Computed values

4H-SiC (P63mc) with a substitutional In concentration of 1.0×10²¹/cm³ (2.08% of C lattice sites), neutral dopant in a periodic supercell, hexagonal site with 4 Si neighbors, undoped r2SCAN lattice parameters, 3m site symmetry, without SOC by TASK on r2SCAN geometries (remark: not checked against measurements; another form is close in energy, and other methods may prefer it) => calculated mean energy of the majority-spin In p level in the gap (above the valence band edge) 1.41 eV, calculated bottom of the majority-spin In p level in the gap (above the valence band edge) 1.25 eV, calculated top of the majority-spin In p level in the gap (above the valence band edge) 1.54 eV, electron filling of the majority-spin indium p level in the bandgap 100 %, share on In of the majority-spin In p level in the gap 32 %
3C-SiC (space group F-43m) with 0.926% of the C atoms replaced by In (4.5×10²⁰ cm⁻³), periodically doped with neutral impurities, r2SCAN cell parameters from before doping, excluding SOC by TASK on r2SCAN geometries (remark: not checked against measurements) => calculated mean energy of the majority-spin In p level in the gap (above the valence band edge) 1.33 eV, calculated bottom of the majority-spin In p level in the gap (above the valence band edge) 1.28 eV, calculated top of the majority-spin In p level in the gap (above the valence band edge) 1.38 eV, electron filling of the majority-spin indium p level in the bandgap 100 %, share on In of the majority-spin In p level in the gap 31 %